crystal & system & functional & remark & initial-state O 1s binding energy relative to the average for oxygen in the defect-free film [eV] & change in the atom's initial-state O 1s binding energy on introducing the defect [eV] \\
\hline
am-InGaZnO4 & O atom (bonded to 2 In and 1 Ga; 3.07 Å from the defect) at an O vacancy holding one H (charge -1; as H on metal; the missing O was bonded to 2 In and 1 Zn; nearest metals In at 1.9 Å, Zn at 2.2 Å, In at 2.2 Å, Ga at 3.3 Å and Ga at 3.6 Å) & r2SCAN & not checked against measurements; a learned potential made the glass; it may ionize in a larger cell; metals trap two of the electrons, and in HSE06 such forms are almost never as stable as charge +1; includes a lasting rearrangement of the glass; without the cell's charged background, about 0.2 eV higher per unit of positive charge; with the core hole its sign may differ & -0.16 & 0.48 \\